Computed values

[r²SCAN+rVV10] Bi2MnHfS6 (space group Pbcn): D_calc = 6.34 g cm⁻³, formation energy with respect to competing phases = 20 meV per atom, cohesive energy Ec = 4.34 eV/atom
[r2SCAN meta-GGA] BaMnO2 (space group #15): D_calc = 5.76 g cm⁻³, formation energy with respect to competing phases = 25 meV per atom, cohesive energy Ec = 5.14 eV/atom
[r²SCAN+rVV10] CdMg2S2Se (space group #36): D_calc = 3.45 g cm⁻³, formation energy with respect to competing phases = 59 meV per atom, cohesive energy Ec = 3.62 eV/atom
[r2SCAN meta-GGA] Zn3WO5 (space group P3): D_calc = 7.02 g cm⁻³, formation energy with respect to competing phases = 89 meV per atom, cohesive energy Ec = 4.67 eV/atom, DOS(EF) = 0.04 per eV per atom
[r²SCAN+rVV10] NbSe4Sn (space group #149): D_calc = 5.90 g cm⁻³, formation energy with respect to competing phases = 18 meV per atom, cohesive energy Ec = 4.22 eV/atom, DOS(EF) = 0.14 per eV per atom
[r2SCAN meta-GGA] AgCuGa2Se4 (space group #82): D_calc = 5.58 g cm⁻³, formation energy with respect to competing phases = 11 meV per atom, cohesive energy Ec = 3.36 eV/atom
[r²SCAN+rVV10] Al3NTe3 (space group #1): D_calc = 4.29 g cm⁻³, formation energy with respect to competing phases = 99 meV per atom, cohesive energy Ec = 4.12 eV/atom
[r²SCAN+U+rVV10] NiH6C4O6 (space group #14): D_calc = 2.38 g cm⁻³, formation energy with respect to competing phases = 146 meV per atom